Q: What does r2SCAN+rVV10 give for the (010) surface of C12H7O3F (P-1)?
A: The surface energy per unit area is 0.13 J/m^2.

Q: What does hybrid DFT (HSE06) give for hexagonal sodium sulfide (P6₃/mmc)?
A: The computed minimum vertical gap between the valence and conduction bands is 2.75 eV.